DFT results

* SrSc2S4 [Pnma]: r²SCAN+rVV10 shear modulus 44 GPa, elastic modulus (E) 112 GPa
* orthorhombic CuCdGaS3 [C222_1, No. 20], (011) surface: r²SCAN+rVV10 ionization potential 5.52 eV
* tetragonal Mn2Ga3 [P4/m, No. 83]: DFT (r2SCAN) shear modulus 58 GPa, elastic modulus (E) 143 GPa
* o-CsCu5S3: DFT (r2SCAN) E_form -0.48 eV atom⁻¹
* rhombohedral Sr6CdHf(BO3)6 [R-3, No. 148]: DFT (r2SCAN) bulk modulus B0 79 GPa
* trigonal SnSeS [P3m1, No. 156]: HSE06+D3 theoretical direct band gap 2.29 eV, calculated density 5.48 g/cm3, formation energy ΔEcp relative to the most competing phases 14 meV/atom
* monoclinic LaCO [C2/m, No. 12]: hybrid DFT (HSE06) theoretical direct band gap 4.34 eV
* rhombohedral Ag2Br3 [R-3c, No. 167]: r²SCAN+rVV10 E_form -0.35 eV atom⁻¹